Computed values

According to PET-OMat-S (machine-learned potential), Ga5PAs4 in R3m (+0.5% biaxial strain in the (0001) plane) has a V/N of 23.4 Å3/atom.
At the MACE-MPA-0 (machine-learned potential) level, LiCuCl2 in R-3m (under 12 GPa) shows a V/N of 14.2 Å3/atom.